| compound | space group | case | theory | remark | vibrational energy ħω of F in the fixed host (lowest of three modes) [meV] | vibrational energy ħω of F in the fixed host (middle of three modes) [meV] | vibrational energy ħω of F in the fixed host (highest of three modes) [meV] |
|---|---|---|---|---|---|---|---|
| hexagonal NbB2 | P6/mmm, no. 191 | F bound to the B vacancy, F coordinated by 1 B | r²SCAN | the real crystal is probably full of vacancies, unlike this ideal one | 34 | 46 | 68 |